First-principles data

compound; symmetry; case; method; remark; result; observed
TaAlO4; I-4m2; -; r2SCAN; -; orientationally averaged effective hole mass (harmonic average) 2.687 m0; -
NbZrSr2O6; P4/mmm; on the lattice of Sr2ZrVO6; WC; -; computed band gap 0.00 eV; -
Hf2Y2O7 pyrochlore; -; -; HSE06@PBE; -; computed smallest direct gap 4.934 eV; -
AlFe2Mn; R-3m; -; LDA; doubtful; net magnetic moment μ 0.00 μB/atom; AlFe2Mn (L2_1, Fm-3m): saturation moment per atom 0.395 μB